{"formula": "Hf2TiSi3C6", "sg": "P31m, trigonal", "xc": "SevenNet-0 (machine-learned potential)", "volume [Å³ per atom]": 12.4}
{"formula": "LiPdAgIn", "sg": "F-43m, cubic", "xc": "DFT (PBE)", "density of states within about 0.2 eV of the Fermi level [states/eV per atom]": 0.326, "mean Fermi velocity [10⁵ m/s]": 10.65}
{"formula": "FeB", "sg": "Pnma", "case": "(001) surface, 5.9 Å film", "xc": "DFT (PBE)", "density of states within about 0.2 eV of the Fermi level [states/eV per atom]": 0.590, "spin polarisation near the Fermi level [%]": -49.36, "largest spin moment on one atom [μB]": 1.920}
{"formula": "A15 Nb3Pb", "sg": "Pm-3n, cubic", "case": "In_{Pb}, 25% In doping", "xc": "DFT (PBEsol)", "remark": "doubtful", "density of states within about 0.4 eV of the Fermi level [states/eV per atom]": 1.163}